DFT results

According to GGA-PBEsol, VCo3(0001) surface in R-3m (8.0 Å thick film) (remark: doubtful) has a net magnetization of 0.56 μB per atom.

At the rVV10+SOC level, a sheet of NpOI in P4/nmm (1 layer) shows a net magnetization of 1.24 μB per atom.

At the r²SCAN level, CsCeS2 in R-3m shows a net magnetization of 0.25 μB per atom.

At the HSE level, NiSbO2 in C2221 shows a net magnetization of 0.25 μB per atom.

At the r²SCAN+rVV10 level, Cu2MoBr6 in R-3 shows a net magnetization of 0.22 μB per atom.

According to GGA-PBEsol, Co3Pt in I4/mmm has a net magnetization of 1.38 μB per atom.

According to WC, RhNi4Cu4(001) surface in I4/mmm (3.5 Å thick film) has a net magnetization of 0.43 μB per atom.

According to GGA-PBEsol, a (100) film of VTaC2 (about 13 Å thick, with Cr for the outermost V) (remark: doubtful) has a net magnetization of 0.07 μB per atom.